Simulation summary

crystal & symmetry & functional & spin splitting ΔE$_{VB}$ [meV] & linear-in-k valence-band spin-splitting parameter [eV Å] & spin splitting of the conduction band [meV] & linear spin-splitting coefficient of the conduction band [eV Å] \\
\hline
NaIO$_{2}$F$_{2}$ & Cmcm & r²SCAN with spin–orbit coupling & 0.00 & 0.00 & 0.00 & 0.00 \\
CdBO2(OH) & P21/c & r²SCAN with spin–orbit coupling & 0.00 & 0.00 & 0.00 & 0.00 \\
RbKZnH4 & Cmcm & r²SCAN with spin–orbit coupling & 0.00 & 0.00 & 0.00 & 0.00 \\
C10H10Cl6N2O2U & P-1 & r²SCAN with spin–orbit coupling & 0.00 & 0.00 & 0.00 & 0.00 \\
NaSb$_{2}$ & C2/m & r²SCAN with spin–orbit coupling & 0.00 & 0.00 & 0.00 & 0.00 \\
HgPdS$_{2}$ & C2/c & r²SCAN with spin–orbit coupling & 0.00 & 0.00 & 0.00 & 0.00 \\
Y$_{2}$(CN$_{2}$)$_{3}$ (yttrium carbodiimide) & C2/m & r²SCAN with spin–orbit coupling & 0.00 & 0.00 & 0.00 & 0.00 \\
Ca(BF$_{4}$)$_{2}$ (calcium tetrafluoroborate) & C2/m & r²SCAN with spin–orbit coupling & 0.00 & 0.00 & 0.00 & 0.00 \\
K$_{2}$NiH$_{6}$ & Fm$\bar{3}$m & r²SCAN with spin–orbit coupling & 0.00 & 0.00 & 0.00 & 0.00 \\
CaIn2SnBr6 & R3 & r²SCAN with spin–orbit coupling & 3 & 0.09 & 4 & 0.11 \\
C$_{15}$H$_{7}$NO$_{3}$S & P$\bar{1}$ & r²SCAN with spin–orbit coupling & 0.00 & 0.00 & 0.00 & 0.00 \\
AcGaS$_{3}$ & C2/m & r²SCAN with spin–orbit coupling & 0.00 & 0.00 & 0.00 & 0.00 \\